DFT results

- TiSi₂(001) (Strukturbericht C54, clean surface), N atom (bonded to H, C and N, and to Ti of the surface) of intact adsorbed benzotriazole, coverage 0.64 × 10¹⁴ cm⁻²: r2SCAN on r2SCAN+rVV10 geometries (remark: the thin slab distorts; the surface is metastable, as it has a lower form) Bader charge of N (ground state) -0.95 e, Bader charge of N (with the core hole, counting its charge) -1.01 e, adsorbate's gain of Bader electrons with the core hole (which overstates the charge transfer) 0.60
- monoclinic zirconium oxide, Nᵢ, charge +3, atom: N with 2 O at 1.27 to 1.29 Å and 2 Zr at 2.46 to 2.70 Å, part of the defect: DFT (r2SCAN) Bader charge of N (ground state) 0.54 e
- (0001) face of beta-Si₃N₄ bearing 6.0 NH₂ and 6.0 NH species per square nanometre, N atom (in C2H11AlHfN3; bonded to 2 H, Al and Hf) of the adsorbed product of the step Hf-N-H* + AlMe3 → Hf-N-AlMe2* + CH4 (earlier: HfCl4 binds at N-H and loses Cl as HCl, then NH3 replaces the grafted group's Cl with NH2, releasing HCl (three times)), coverage 0.67 × 10¹⁴ cm⁻²: r2SCAN on r2SCAN+rVV10 geometries (remark: the product may have lower forms) Bader charge of N (ground state) -1.54 e, Bader charge of N (with the core hole, counting its charge) -1.35 e, adsorbate's gain of Bader electrons with the core hole (which overstates the charge transfer) 0.18
- HZO (HfZrO₄) (Pc), N(O)-Mg(Hf) complex, polar orthorhombic phase, Hf and Zr in alternate (001) planes, charge +3, on the O site with 2 Hf at 2.04 to 2.13 Å and 1 Zr at 2.17 Å, atom: N with 2 O at 1.27 to 1.28 Å, 1 Hf at 2.37 Å and 1 Mg at 2.44 Å, part of the defect: DFT (r2SCAN) Bader charge of N (ground state) 0.44 e
- clean c-TaN(100) with a distorted structure, surface N atom (bonded to 4 Ta, and to Si of the adsorbate; 0.3 Å above the adsorbate-free surface's top heavy atom) beside reacted SiCl4 (split into Si (on N) and 4 × Cl (on Ta)), coverage 0.65 × 10¹⁴ cm⁻²: r2SCAN on r2SCAN+rVV10 geometries (remark: the thin slab distorts; the surface is metastable, as it has a lower form; other products may be lower) Bader charge of N (ground state) -1.81 e, Bader charge of N (with the core hole, counting its charge) -1.51 e
- hydroxylated α-cristobalite SiO₂(101) (single silanols, 4.9 OH/nm²), N atom (in C5H15N2Si; bonded to 2 C and Si) of the adsorbed product of the step O-H* + SiMe2(NMe2)2 → O-SiMe(NMe2)2* + CH4, coverage 0.61 × 10¹⁴ cm⁻²: r2SCAN on r2SCAN+rVV10 geometries (remark: the product may have lower forms) Bader charge of N (ground state) -1.56 e, Bader charge of N (with the core hole, counting its charge) -1.33 e, adsorbate's gain of Bader electrons with the core hole (which overstates the charge transfer) 0.08
- OH-terminated m-HfO₂(1̄11) (terminal OH: 2.3 nm⁻², bridging OH: 2.3 nm⁻²), N atom (in C4H11HfN2; bonded to 2 C and Hf, and to Hf of the surface; N-C 1.46 to 1.48 Å, N-Hf 2.15 Å, N-surface Hf 2.27 Å) of the adsorbed product of the step O-Hf(NMe2)3* → O-Hf(NMe2)(NMeCH2)* + HNMe2 (earlier: Hf(NMe2)4 binds at O-H and loses NMe2 as HNMe2), coverage 0.76 × 10¹⁴ cm⁻²: r2SCAN on r2SCAN+rVV10 geometries (remark: the product may have lower forms) Bader charge of N (ground state) -1.29 e, Bader charge of N (with the core hole, counting its charge) -1.20 e, adsorbate's gain of Bader electrons with the core hole (which overstates the charge transfer) 0.27
- wurtzite AlN (P63mc), Ge on Al's site next to interstitial N, charge 0, atom: N with 1 N at 1.47 Å, 1 Ge at 1.75 Å and 3 Al at 2.03 to 2.12 Å, part of the defect: DFT (r2SCAN) Bader charge of N (ground state) -1.41 e, change in the Bader charge of N (from the perfect crystal) 1.00 e